Formula & Symmetry & Theory & Result \\
\hline
Al2Ge2TeSe & R3m & r2SCAN+rVV10 & D$_{calc}$ 4.30 g/cm3; energy relative to competing phases 19 meV per atom; energy of cohesion 3.91 eV atom⁻¹ \\
Nb10V14GaSn7H2 & Pmmm & r2SCAN & D$_{calc}$ 7.68 g/cm3; energy relative to competing phases 51 meV per atom; DOS at the Fermi level 0.73 per eV per atom \\